At the DFT-r2SCAN level, near-interfacial V_O in an amorphous La2O3/SiO2 bilayer, both layers amorphous (0.8 Å into the amorphous La2O3 from interface 2, total charge +1, reaction: H in the O vacancy → the vacancy + H on a nearby anion) (remark: one path at one site in one model; only H's modes are counted; not checked against measurements) shows a ΔZPE of the forward barrier for H of -0.081 eV, a zero-point energy contribution to the forward reaction barrier for deuterium of -0.057 eV, a zero-point shift of the backward barrier, protium of -0.155 eV, a zero-point correction to the reverse barrier with deuterium of -0.110 eV, a ZPE correction to ΔE_rxn with ordinary hydrogen (protium) of 0.074 eV and a ZPE correction to the reaction energy (D) of 0.053 eV.
At the DFT-r2SCAN level, near-interface V_O, SiO2 on Si-strained Si0.75Ge0.25(001) (0.9 Å into the Si0.75Ge0.25 from interface 1, total charge 0, reaction: Si-Si + H2O → Si-OH + H-Si) (remark: one path at one site in one model; the bonds that change differ from those named; the reactants have a lower arrangement; only H's modes are counted, with one too many at the saddle; not checked against measurements) shows a ΔZPE of the forward barrier for H of -0.060 eV, a zero-point energy contribution to the forward reaction barrier for deuterium of -0.042 eV, a zero-point shift of the backward barrier, protium of 0.045 eV and a zero-point correction to the reverse barrier with deuterium of 0.032 eV.
According to DFT-r2SCAN, an O vacancy (V_O) near the interface in La-doped HfO2 on SiO2 on Si(001) (4.8 Å into the amorphous HfO2 from interface 2, the first interface of SiO2 with HfO2, total charge 0, reaction: the O vacancy + H2 → 2 H on its cations) (remark: one path at one site in one model; the reactants have a lower arrangement; only H's modes are counted; not checked against measurements) has a ΔZPE of the forward barrier for H of -0.038 eV, a zero-point energy contribution to the forward reaction barrier for deuterium of -0.027 eV, a zero-point shift of the backward barrier, protium of -0.032 eV, a zero-point correction to the reverse barrier with deuterium of -0.023 eV, a ZPE correction to ΔE_rxn with ordinary hydrogen (protium) of -0.006 eV and a ZPE correction to the reaction energy (D) of -0.004 eV.
At the DFT-r2SCAN level, threefold-coordinated Si atom bonded to two Si and one O, close to the SiO2/Si(001) interface (1.2 Å into the Si from interface 1, total charge 0, reaction: Si-H + NH3 → Si-NH2 + H2) (remark: one path at one site in one model; only H's modes are counted; not checked against measurements) shows a ΔZPE of the forward barrier for H of -0.175 eV, a zero-point energy contribution to the forward reaction barrier for deuterium of -0.124 eV, a zero-point shift of the backward barrier, protium of -0.022 eV, a zero-point correction to the reverse barrier with deuterium of -0.016 eV, a ZPE correction to ΔE_rxn with ordinary hydrogen (protium) of -0.153 eV and a ZPE correction to the reaction energy (D) of -0.108 eV.
According to rev-vdW-DF2, the reaction Mo(C6H6)2* + O* → Mo(cyclo[CCHCHCHCHCH])(C6H6)* + OH* on Mo(110) precovered with 9.1 O per nm² (1.75 nm² surface supercell) (remark: the barrier may be far too high, as the path may not begin at the reactant's lowest pose) has a change in forward activation energy on including zero-point energy of -0.13 eV.
According to DFT-r2SCAN, an N dangling bond (backed by three Ga) near the interface of SiO2 on the polar faces of GaN (0.8 Å into the GaN from interface 2, the N face, (000-1), of GaN against SiO2, total charge 0, reaction: N-H + H′2 → N-H′ + HH′) (remark: one path at one site in one model; only H's modes are counted; not checked against measurements) has a ΔZPE of the forward barrier for H of -0.028 eV, a zero-point energy contribution to the forward reaction barrier for deuterium of -0.020 eV, a zero-point shift of the backward barrier, protium of -0.032 eV, a zero-point correction to the reverse barrier with deuterium of -0.023 eV, a ZPE correction to ΔE_rxn with ordinary hydrogen (protium) of 0.004 eV and a ZPE correction to the reaction energy (D) of 0.003 eV.
At the DFT-r2SCAN level, an As–As bonded As dangling bond with two further Ga back-bonds, close to the Al2O3-on-As-terminated GaAs(001) interface (1.6 Å into the GaAs from interface 2, the lower As-terminated (001) face of GaAs against Al2O3, total charge 0, reaction: As-H → H in one of that atom's back bonds) (remark: one path at one site in one model; the bonds that change differ from those named; the reactants have a lower arrangement; only H's modes are counted; not checked against measurements) shows a ΔZPE of the forward barrier for H of -0.074 eV, a zero-point energy contribution to the forward reaction barrier for deuterium of -0.053 eV, a zero-point shift of the backward barrier, protium of -0.085 eV, a zero-point correction to the reverse barrier with deuterium of -0.060 eV, a ZPE correction to ΔE_rxn with ordinary hydrogen (protium) of 0.011 eV and a ZPE correction to the reaction energy (D) of 0.008 eV.
At the DFT-r2SCAN level, a near-interface Al dangling bond back-bonded to three N for Si3N4 on polar Al0.25Ga0.75N faces (0.7 Å into the Al0.25Ga0.75N from interface 1, the metal face, (0001), of Al0.25Ga0.75N against Si3N4, total charge 0, reaction: Al-H → bare Al + H on a nearby anion) (remark: one path at one site in one model; only H's modes are counted; not checked against measurements) shows a ΔZPE of the forward barrier for H of -0.056 eV, a zero-point energy contribution to the forward reaction barrier for deuterium of -0.040 eV, a zero-point shift of the backward barrier, protium of -0.131 eV, a zero-point correction to the reverse barrier with deuterium of -0.092 eV, a ZPE correction to ΔE_rxn with ordinary hydrogen (protium) of 0.074 eV and a ZPE correction to the reaction energy (D) of 0.053 eV.
At the rev-vdW-DF2 level, the reaction Ru(C2H5)Cp(CO)2* + O* → Ru(CH3CH)Cp(CO)2* + OH* on Ru(0001) precovered with 7.5 O per nm² (1.59 nm² surface supercell) shows a change in forward activation energy on including zero-point energy of -0.16 eV.
At the DFT-r2SCAN level, a regular O atom near the interface of SiO2 on the polar faces of 4H-SiC (0.9 Å into the amorphous SiO2 from interface 1, the Si face, (0001), of 4H-SiC against SiO2, total charge +1, reaction: H in a bond of the channel → H on the interface's O) (remark: one path at one site in one model; the reactants have a lower arrangement; only H's modes are counted; not checked against measurements) shows a ΔZPE of the forward barrier for H of -0.111 eV, a zero-point energy contribution to the forward reaction barrier for deuterium of -0.079 eV, a zero-point shift of the backward barrier, protium of -0.157 eV, a zero-point correction to the reverse barrier with deuterium of -0.111 eV, a ZPE correction to ΔE_rxn with ordinary hydrogen (protium) of 0.046 eV and a ZPE correction to the reaction energy (D) of 0.033 eV.
According to DFT-r2SCAN, a Ga dangling bond (backed by three N) near the interface of HfO2 on GaN(0001) (0.7 Å into the GaN from interface 1, the Ga face, (0001), of GaN against HfO2, total charge 0, reaction: Ga-H + H′2 → Ga-H′ + HH′) (remark: one path at one site in one model; only H's modes are counted; not checked against measurements) has a ΔZPE of the forward barrier for H of -0.047 eV, a zero-point energy contribution to the forward reaction barrier for deuterium of -0.033 eV, a zero-point shift of the backward barrier, protium of -0.047 eV, a zero-point correction to the reverse barrier with deuterium of -0.033 eV, a ZPE correction to ΔE_rxn with ordinary hydrogen (protium) of 0.000 eV and a ZPE correction to the reaction energy (D) of 0.000 eV.